Computed values

otherwise H-covered Ge(001) with a (2×1) reconstruction, reaction F* + H* → HF(g) (recombinative desorption) at the two atoms of one dimer (Ge-F and Ge-H), 2.56 nm² cell; r2SCAN+rVV10; TS distance between the F and H atoms that become bonded: 1.21 angstrom; transition-state interatomic distance of the Ge–H bond broken in the reaction: 1.84 angstrom; transition-state interatomic distance of the Ge–F bond broken in the reaction: 2.03 angstrom; lower bound on ν_imag at the transition state: 1044 cm-1